Simulation summary

Crystal & Space group & Theory & Remark & Result \\
\hline
monoclinic HfHo$_2$Cs$_2$S$_6$ & #12 & r2SCAN+rVV10 shifted to the HSE06 gap & 4f levels left out & direct-transition absorption onset at α = 1 × 10⁴ cm⁻¹ 3.64 eV; computed optical absorption onset relative to E$_g$ 0.73 eV; direct-transition absorption onset at α = 10 × 10⁴ cm⁻¹ 3.83 eV; coefficient of direct absorption for 589 nm light 0.00 per μm; maximum theoretical PV efficiency for a 0.5-micrometer-thick absorber (direct absorption only) 0.7 % \\
cubic praseodymium orthoaluminate & - & HSE06 hybrid DFT & 4f levels left out & computed direct band gap 4.76 eV \\
tetragonal Rh$_2$CoFe$_5$ & #139 & r2SCAN meta-GGA & - & CIELAB lightness 79; CIE a* -1; CIELAB b* -2; C* (CIELAB color) 2 \\
orthorhombic AlCu$_2$YSr$_2$O$_7$ & #46 & r2SCAN+U & - & V$_{zz}$(Cu) -10.3 ×10²¹ V/m²; asymmetry parameter of the electric field gradient at Cu 0.06; magnitude of the Cu quadrupole coupling constant 54.6 MHz; highest nuclear quadrupole resonance frequency of copper 27.3 MHz; V$_{zz}$(Al) -3.02 ×10²¹ V/m²; asymmetry parameter of the electric field gradient at Al 0.18 \\
PbU2S5 & P21/c & r2SCAN shifted to the HSE06 gap & - & refractive index extrapolated to infinite wavelength 2.96; high-frequency dielectric constant ε$_∞$ 8.73; refractive index n (λ = 589 nm) 2.98; static electronic birefringence 0.143; 589 nm birefringence 0.558; direct-transition absorption onset at α = 1 × 10⁴ cm⁻¹ 1.89 eV \\
cubic Rh$_5$PdTe$_8$ & #216 & r2SCAN meta-GGA & - & PDOS(E$_F$) of palladium 4d orbitals per eV per atom of Pd 0.32; PDOS(E$_F$) of rhodium 4d orbitals per eV per atom of Rh 0.59; PDOS(E$_F$) of tellurium 5s orbitals per eV per atom of Te 0.026; PDOS(E$_F$) of tellurium 5p orbitals per eV per atom of Te 0.41 \\
tetragonal Sr$_5$GeSi$_2$ & #140 & r2SCAN meta-GGA & - & mean atoms-in-molecules (AIM) charge on Sr 1.26 e; mean atoms-in-molecules (AIM) charge on Ge -2.56 e; mean atoms-in-molecules (AIM) charge on Si -1.88 e \\
La2AsN & P2/c & r2SCAN+rVV10 & - & bulk modulus K 54 GPa \\
NiO2 & P63/mmc & r2SCAN+U+rVV10 shifted to the HSE06 gap & - & refractive index extrapolated to infinite wavelength 2.81; high-frequency dielectric constant ε$_∞$ 7.91; refractive index n (λ = 589 nm) 3.16; static electronic birefringence 0.681; 589 nm birefringence 0.871; Abbe value 6.0 \\
NaBaNpCl6 & P-31c & r2SCAN+U & - & shortest Np–Cl distance 2.76 angstrom; shortest Na–Cl distance 2.79 angstrom; shortest Ba–Cl distance 3.09 angstrom \\
rhombohedral BiSrO$_3$ & #146 & r2SCAN shifted to the HSE06 gap & - & direct-transition absorption onset at α = 1 × 10⁴ cm⁻¹ 2.97 eV; computed optical absorption onset relative to E$_g$ 0.05 eV; direct-transition absorption onset at α = 10 × 10⁴ cm⁻¹ 2.98 eV; coefficient of direct absorption for 589 nm light 0.00 per μm; maximum theoretical PV efficiency for a 0.5-micrometer-thick absorber (direct absorption only) 3.3 % \\
trigonal Cs$_3$H$_2$I & #164 & HSE06 hybrid DFT & - & computed electronic band gap 3.64 eV \\